{"compound": "SnSi4O9", "space_group": "C2", "method": "DFT-r2SCAN", "static dielectric constant": 14.5}
{"compound": "ZnCd3Te3Se", "space_group": "R3m", "method": "DFT-PBEsol", "remark": "doubtful", "static dielectric constant": 12.1}
{"compound": "Cs5H3F2", "space_group": "C2/m", "system": "+1.2% (001) biaxial strain", "method": "DFT-r2SCAN", "static dielectric constant": 9.1}
{"compound": "SrAl4O7 (strontium dialuminate)", "space_group": "C2/c", "method": "DFT-r2SCAN", "static dielectric constant": 7.2}
{"compound": "ordered Zn0.5Hg0.5O", "space_group": "C2/c", "system": "-4.5% (001) biaxial strain", "method": "DFT-r2SCAN", "remark": "doubtful", "static dielectric constant": 14.2}
{"compound": "InGaAl2P4", "space_group": "Cm", "system": "-4.5% biaxial strain in the (001) plane, other dimensions held", "method": "DFT-PBEsol", "static dielectric constant": 11.2}
{"compound": "KCdSbBrCl5", "space_group": "P1", "method": "DFT-PBEsol", "static dielectric constant": 11.0}
{"compound": "Ag2InBS4", "space_group": "I-4", "system": "+2% biaxial strain in the (001) plane", "method": "DFT-r2SCAN", "static dielectric constant": 10.3}
{"compound": "LuFCl2", "space_group": "C2/c", "system": "P = 12 GPa", "method": "DFT-PBEsol", "static dielectric constant": 9.1}
{"compound": "BaSrAl3GaO8", "space_group": "P3", "method": "DFT-PBEsol", "static dielectric constant": 14.9}
{"compound": "BaSrBiBr", "space_group": "R-3m", "method": "r2SCAN+D4", "static dielectric constant": 10.5}
{"compound": "Zn2HfSiO6", "space_group": "R3", "method": "DFT-r2SCAN", "remark": "doubtful: two programs disagree under PBEsol", "static dielectric constant": 26.3}
{"compound": "Sr2CaPbTe4", "space_group": "P2/m", "method": "DFT-PBEsol", "static dielectric constant": 17.0}
{"compound": "Cu3PS4 (copper thiophosphate)", "space_group": "Pmn2_1", "system": "(001) biaxial strain, ε_∥ = +1.6%, ε_⊥ = 0", "method": "DFT-r2SCAN", "remark": "doubtful", "static dielectric constant": 10.2}
{"compound": "Li4Si2SeS5", "space_group": "P1", "method": "DFT-PBEsol", "static dielectric constant": 7.2}
{"compound": "Zn2Si2PAs3", "space_group": "C2", "system": "+3% biaxial strain in the (001) plane", "method": "DFT-PBEsol", "remark": "doubtful", "static dielectric constant": 14.8}